compound & case & functional & remark & ΔH_298K for the reaction [eV] \\
\hline
reaction Ru(CH2CHCH2)2(cod)(g) + 3 H2(g) → Ru(s) + 7 C2H4(g) & cod: 1,5-cyclooctadiene & ωB97M-V with measured sublimation enthalpies & this method missed its lab check & 1.08 \\